stannite CuZn$_{2}$InS$_{4}$ (I$\bar{4}$2m), In-on-Zn antisite | HSE06 | transition level above valence band (+1/0) 2.01 eV | transition level below conduction band (+1/0) 0.03 eV
BaZn2(AsO4)2 (P21/c), Si on As's site, site 4e at 0.06 0.09 0.74 | r²SCAN with HSE06 band edges (remark: further charges may be stable) | transition level above valence band (0/-1) 2.08 eV | transition level below conduction band (0/-1) 3.12 eV